CO2 adsorbed on Al/Ni-terminated NiAl(110)
functional: detailed balance with unit sticking on optB88-vdW//rev-vdW-DF2
remark: the same calculation in rev-vdW-DF2 missed its lab check on binding energies
log10 of the rate constant for desorption in s⁻¹ at 200 °C: 8.6
log10 of the rate constant for desorption in s⁻¹ at 300 °C: 10.0
log10 of the rate constant for desorption in s⁻¹ at 400 °C: 10.9

Si-terminated hexagonal MoSi₂(101̄1) with adsorbed HI
functional: detailed balance with unit sticking on r2SCAN+rVV10//rev-vdW-DF2
remark: the same calculation in rev-vdW-DF2 missed its lab check on binding energies; some starts fell apart, so it may be short-lived
log10 of the rate constant for desorption in s⁻¹ at 200 °C: 11.5
log10 of the rate constant for desorption in s⁻¹ at 300 °C: 12.0
log10 of the rate constant for desorption in s⁻¹ at 400 °C: 12.3

C2H4 adsorbed on Ru(0001)
functional: detailed balance with unit sticking on rev-vdW-DF2
remark: this method missed its lab check on binding energies
log10 of the rate constant for desorption in s⁻¹ at 200 °C: 1.4
log10 of the rate constant for desorption in s⁻¹ at 300 °C: 4.1
log10 of the rate constant for desorption in s⁻¹ at 400 °C: 6.0

SiF2 adsorbed on Si-terminated C49-TiSi2(021) (axes a < c < b)
functional: detailed balance with unit sticking on optB88-vdW//rev-vdW-DF2
remark: the same calculation in rev-vdW-DF2 missed its lab check on binding energies
log10 of the rate constant for desorption in s⁻¹ at 200 °C: -2.0
log10 of the rate constant for desorption in s⁻¹ at 300 °C: 1.3
log10 of the rate constant for desorption in s⁻¹ at 400 °C: 3.5

atomic Cl adsorbate on the Si termination of IrSi(011) (b < a < c)
functional: detailed balance with unit sticking on optB88-vdW//rev-vdW-DF2
remark: the same calculation in rev-vdW-DF2 missed its lab check on binding energies
log10 of the rate constant for desorption in s⁻¹ at 200 °C: -23.8
log10 of the rate constant for desorption in s⁻¹ at 300 °C: -17.2
log10 of the rate constant for desorption in s⁻¹ at 400 °C: -12.6

SiO* on W(110)
functional: detailed balance with unit sticking on r2SCAN+rVV10//rev-vdW-DF2
remark: the same calculation in rev-vdW-DF2 missed its lab check on binding energies
log10 of the rate constant for desorption in s⁻¹ at 200 °C: -24.7
log10 of the rate constant for desorption in s⁻¹ at 300 °C: -17.5
log10 of the rate constant for desorption in s⁻¹ at 400 °C: -12.5

SiI3CH2CHCH2 adsorbed on Ni/Si-terminated NiSi(111)
functional: detailed balance with unit sticking on optB88-vdW//rev-vdW-DF2
remark: the same calculation in rev-vdW-DF2 missed its lab check on binding energies
log10 of the rate constant for desorption in s⁻¹ at 200 °C: -0.6
log10 of the rate constant for desorption in s⁻¹ at 300 °C: 3.0
log10 of the rate constant for desorption in s⁻¹ at 400 °C: 5.5

AlH₂(CH₃)(ads) on Al-terminated CuAl₂(001), θ phase
functional: detailed balance with unit sticking on RPBE//rev-vdW-DF2
remark: the same calculation in rev-vdW-DF2 missed its lab check on binding energies
log10 of the rate constant for desorption in s⁻¹ at 200 °C: 2.1
log10 of the rate constant for desorption in s⁻¹ at 300 °C: 4.7
log10 of the rate constant for desorption in s⁻¹ at 400 °C: 6.5

CH₂CCHC(CH₂)OH adsorbed on the (010) surface of ScSi with mixed Sc/Si termination (lattice parameters c < a < b)
functional: detailed balance with unit sticking on RPBE//rev-vdW-DF2
remark: the same calculation in rev-vdW-DF2 missed its lab check on binding energies
log10 of the rate constant for desorption in s⁻¹ at 200 °C: 0.7
log10 of the rate constant for desorption in s⁻¹ at 300 °C: 3.8
log10 of the rate constant for desorption in s⁻¹ at 400 °C: 6.0

SiCl₃CH₃* on Si-terminated PtSi(011) (setting with b < a < c)
functional: detailed balance with unit sticking on rev-vdW-DF2
remark: this method missed its lab check on binding energies
log10 of the rate constant for desorption in s⁻¹ at 200 °C: 12.4
log10 of the rate constant for desorption in s⁻¹ at 300 °C: 12.9
log10 of the rate constant for desorption in s⁻¹ at 400 °C: 13.3

CH₃CH(CH₃)CH₃ adsorbate on Ru/Si-terminated RuSi(110) in the CsCl structure
functional: detailed balance with unit sticking on optB88-vdW//rev-vdW-DF2
remark: the same calculation in rev-vdW-DF2 missed its lab check on binding energies
log10 of the rate constant for desorption in s⁻¹ at 200 °C: 9.8
log10 of the rate constant for desorption in s⁻¹ at 300 °C: 10.7
log10 of the rate constant for desorption in s⁻¹ at 400 °C: 11.4

(CH₃)₂NNH₂* on Ir(111)
functional: detailed balance with unit sticking on rev-vdW-DF2
remark: this method missed its lab check on binding energies
log10 of the rate constant for desorption in s⁻¹ at 200 °C: -0.4
log10 of the rate constant for desorption in s⁻¹ at 300 °C: 2.8
log10 of the rate constant for desorption in s⁻¹ at 400 °C: 5.0

NH₃* on Mo(321)
functional: detailed balance with unit sticking on r2SCAN+rVV10//rev-vdW-DF2
remark: the same calculation in rev-vdW-DF2 missed its lab check on binding energies
log10 of the rate constant for desorption in s⁻¹ at 200 °C: 2.2
log10 of the rate constant for desorption in s⁻¹ at 300 °C: 4.4
log10 of the rate constant for desorption in s⁻¹ at 400 °C: 5.9

Al(pentane-2,4-dionato)Cl₂ adsorbate on CoAl(110) with mixed Al/Co termination, acac: acetylacetonate
functional: detailed balance with unit sticking on rev-vdW-DF2
remark: this method missed its lab check on binding energies
log10 of the rate constant for desorption in s⁻¹ at 200 °C: -2.4
log10 of the rate constant for desorption in s⁻¹ at 300 °C: 1.5
log10 of the rate constant for desorption in s⁻¹ at 400 °C: 4.2

AlH2(acac) adsorbed on Cu(111), acac: acetylacetonate
functional: detailed balance with unit sticking on rev-vdW-DF2
remark: this method missed its lab check on binding energies; some starts fell apart, so it may be short-lived
log10 of the rate constant for desorption in s⁻¹ at 200 °C: 3.1
log10 of the rate constant for desorption in s⁻¹ at 300 °C: 5.6
log10 of the rate constant for desorption in s⁻¹ at 400 °C: 7.4

AlClI₂ on the γ-TiAl(110) surface terminated by Al
functional: detailed balance with unit sticking on rev-vdW-DF2
remark: this method missed its lab check on binding energies
log10 of the rate constant for desorption in s⁻¹ at 200 °C: -5.5
log10 of the rate constant for desorption in s⁻¹ at 300 °C: -1.6
log10 of the rate constant for desorption in s⁻¹ at 400 °C: 1.2